First-principles data

crystal & symmetry & case & theory & remark & result \\
\hline
CuAl2 & I4/mcm & randomly placed Sn atoms on Al sites, 11.9 per 100 lattice sites, or 18% of the Al sites & LDA on PBEsol geometries & - & density of states at the Fermi level 0.28 states/(eV atom) \\
ZrN & #225 & freestanding 3.04 nm (111) film, 23 atomic layers, symmetric Zr termination & PBEsol + non-self-consistent spin-orbit coupling on rescaled r2SCAN geometries & functionals differ widely on its moments; run without spin, though it may be magnetic & density of states at the Fermi level 0.468 states/(eV atom) \\
HfN & Fm-3m & randomly placed F atoms on N sites, 12.0 per 100 lattice sites, or 24% of the N sites & r2SCAN on PBEsol geometries & the lattice partly rebuilt itself on relaxing; a cell changed shape, which a film might not allow & density of states at the Fermi level 0.29 states/(eV atom) \\
TiAl & P4/mmm & free-standing 1.14 nm diameter [110] nanowire, indices of the four-atom cell, 18 atoms per repeat, as Al9Ti9 & r2SCAN & magnetic here, unlike the bulk, perhaps spuriously; another spin state competes & density of states at the Fermi level 0.442 states/(eV atom) \\
ScAl & #221 & freestanding nanowire (growth direction [110], diameter 0.64 nm), wire stoichiometry Al$_4$Sc$_4$, 8 atoms in the 1D unit cell & RPBE on rescaled r2SCAN geometries & - & density of states at the Fermi level 1.01 states/(eV atom) \\
WC & #187 & freestanding 0.71 nm (0001) film, 5 atomic layers thick, W-terminated top and bottom, top side covered with 6.8 ordered N adatoms per nm² & r2SCAN & - & density of states at the Fermi level (per atom of the conductor) 0.329 states/(eV atom) \\
amorphous Ta72Ti18N10 & - & melt-quenched & PBEsol & a learned potential made the glass & density of states at the Fermi level 0.85 states/(eV atom) \\
CoSi & #198 & random distribution of interstitial oxygen, defect-to-lattice-site ratio 6.2:100, initial spin moments aligned parallel & r2SCAN on PBEsol geometries & this functional tends to overestimate metals' moments & density of states at the Fermi level 0.25 states/(eV atom) \\
W$_2$N & #141 & freestanding nanowire (growth direction [100], diameter 0.93 nm), wire stoichiometry W$_{16}$N$_8$, 24 atoms in the 1D unit cell & PBEsol + non-self-consistent spin-orbit coupling on rescaled r2SCAN geometries & - & density of states at the Fermi level 0.446 states/(eV atom) \\
Ta$_{45}$Si$_{30}$C$_{25}$ (amorphous) & - & structure obtained by quenching the liquid & PBEsol & some light atoms bonded to each other; a learned potential made the glass & density of states at the Fermi level 0.38 states/(eV atom) \\
Co & #225 & freestanding 1.1 nm (110) film, number of atomic layers N = 9 & RPBE on rescaled PBEsol geometries & a lower magnetic state may have been missed & density of states at the Fermi level 1.21 states/(eV atom) \\
PtAl$_2$ & #225 & aluminum atoms randomly occupying platinum lattice sites, c = 5.8/100 per lattice site, or 17% relative to Pt sites only & r2SCAN on PBEsol geometries & - & density of states at the Fermi level 0.35 states/(eV atom) \\